Na₂ScNpTe₄ (space group P2/m) | r2SCAN+rVV10 | largest spin moment within a sphere 3.80 μB